Simulation summary

crystal & space group & system & functional & remark & result \\
\hline
MnNbRuTi (110) surface & No. 216 & thickness t = 4.3 Å & PBEsol+SOC & - & density of states within about 0.2 eV of the Fermi level 1.254 states/eV per atom; largest spin moment on one atom 2.789 μB; largest orbital moment on one atom, in size 0.019 μB \\
Au3Ga6Sr2 (10-10) surface & No. 189 & thickness t = 20.3 Å & AM05 & - & density of states within about 0.2 eV of the Fermi level 0.391 states/eV per atom \\
NbSiTa & - & (110) surface slab, approximately 9 Å in thickness, {112}-oriented in the parent tetragonal frame, hafnium in place of the outermost tantalum & r2SCAN & - & density of states within about 0.2 eV of the Fermi level 0.698 states/eV per atom \\
Ba3Ni2O6 (101) surface & No. 139 & thickness t = 3.8 Å & PBEsol & - & density of states within about 0.2 eV of the Fermi level 0.443 states/eV per atom; spin polarisation near the Fermi level 21.76 %; largest spin moment on one atom 0.744 μB \\
Pt8Ta & No. 139 & - & HSE06 & - & density of states within about 0.2 eV of the Fermi level 0.665 states/eV per atom \\
NbIrB3 & Cmcm & (001) surface, 6.3 Å film & PBEsol & - & density of states within about 0.2 eV of the Fermi level 0.441 states/eV per atom \\
FeRhTa4 (101) surface & No. 124 & thickness t = 5.9 Å & PBEsol & - & density of states within about 0.2 eV of the Fermi level 1.116 states/eV per atom \\
GePtSn (110) surface & No. 216 & thickness t = 11.0 Å & optB88-vdW & doubtful & density of states within about 0.2 eV of the Fermi level 0.511 states/eV per atom \\
NbPd3Zn2 (110) surface & No. 123 & thickness t = 4.0 Å & r2SCAN+rVV10 & - & density of states within about 0.2 eV of the Fermi level 0.751 states/eV per atom \\
MoN2Ti & No. 164 & - & LDA & - & density of states within about 0.2 eV of the Fermi level 0.319 states/eV per atom; mean Fermi velocity 3.279 10⁵ m/s \\
Nb2Co3Cu & Ama2 & (010) surface, 12.3 Å film & r2SCAN & - & density of states within about 0.2 eV of the Fermi level 0.782 states/eV per atom; spin polarisation near the Fermi level -5.85 %; largest spin moment on one atom 2.001 μB \\
CaScSe2 (11-20) surface & No. 166 & thickness t = 7.9 Å & LDA & - & density of states within about 0.2 eV of the Fermi level 0.642 states/eV per atom \\
CoNi2InSb & P-6m2 & (11-20) surface, 8.2 Å film & PBEsol & - & density of states within about 0.2 eV of the Fermi level 0.898 states/eV per atom; spin polarisation near the Fermi level -22.96 %; largest spin moment on one atom 0.866 μB \\
O4TiW (110) surface & No. 109 & thickness t = 11.9 Å & HSE06 & - & density of states within about 0.2 eV of the Fermi level 0.297 states/eV per atom \\
AgCu3 (11-20) surface & No. 166 & thickness t = 6.6 Å & AM05 & doubtful & density of states within about 0.2 eV of the Fermi level 0.268 states/eV per atom \\
Cu2O5Y2 (100) surface & No. 12 & thickness t = 11.5 Å & r2SCAN & - & density of states within about 0.2 eV of the Fermi level 0.294 states/eV per atom \\
HfNbPd & - & (100) surface slab, about 8 Å thick, orientation given in the ordered crystal's axes, with silver in place of the outermost palladium & r2SCAN & - & density of states within about 0.2 eV of the Fermi level 0.780 states/eV per atom \\
BaCd & Pm-3m & (110) surface, 8.8 Å film & r2SCAN & - & density of states within about 0.2 eV of the Fermi level 0.950 states/eV per atom \\
AlPd2 (101) surface & No. 139 & thickness t = 14.1 Å & HSE06 & doubtful & density of states within about 0.2 eV of the Fermi level 0.327 states/eV per atom \\
Sc2AuGa3 & P3m1 & - & LDA & - & density of states within about 0.2 eV of the Fermi level 0.260 states/eV per atom \\
Au2BiSr2 (110) surface & No. 65 & thickness t = 13.5 Å & HSE06 & - & density of states within about 0.2 eV of the Fermi level 0.251 states/eV per atom \\
Al5CoIr4 (110) surface & No. 123 & thickness t = 6.3 Å & r2SCAN & - & density of states within about 0.2 eV of the Fermi level 0.464 states/eV per atom; spin polarisation near the Fermi level -14.78 % \\
AuPd2Zr (100) surface & No. 139 & thickness t = 6.0 Å & SCAN+rVV10 & - & density of states within about 0.2 eV of the Fermi level 0.855 states/eV per atom \\
Al2La3Mg (110) surface & No. 123 & thickness t = 5.3 Å & r2SCAN+SOC & - & density of states within about 0.2 eV of the Fermi level 1.006 states/eV per atom \\
BaCuSn2 (001) surface & No. 63 & thickness t = 4.6 Å & MS-PBEl & - & density of states within about 0.2 eV of the Fermi level 0.634 states/eV per atom \\
Rh3Ta2 (010) surface & No. 43 & thickness t = 9.8 Å & PBEsol & - & density of states within about 0.2 eV of the Fermi level 0.953 states/eV per atom \\
CHfN2Nb3 (010) surface & No. 44 & thickness t = 11.1 Å & N12 & - & density of states within about 0.2 eV of the Fermi level 0.480 states/eV per atom \\
BaCu (11-20) surface & No. 166 & thickness t = 8.7 Å & rev-vdW-DF2 & - & density of states within about 0.2 eV of the Fermi level 0.690 states/eV per atom \\
Ge2Pt5 (110) surface & No. 15 & thickness t = 9.9 Å & HSE06 & - & density of states within about 0.2 eV of the Fermi level 0.389 states/eV per atom \\
Co & - & (0001) surface slab, approximately 10 Å thick, with Rh on the outermost Co sites & MS1 & - & density of states within about 0.2 eV of the Fermi level 0.962 states/eV per atom; spin polarisation near the Fermi level -6.42 %; largest spin moment on one atom 1.866 μB \\
Al5RhRu4 (101) surface & No. 123 & thickness t = 8.7 Å & r2SCAN & - & density of states within about 0.2 eV of the Fermi level 0.646 states/eV per atom \\
Al5Co2Ni2Ru (010) surface & No. 38 & thickness t = 8.0 Å & HSE06 & - & density of states within about 0.2 eV of the Fermi level 0.250 states/eV per atom; spin polarisation near the Fermi level -4.15 %; largest spin moment on one atom 1.675 μB \\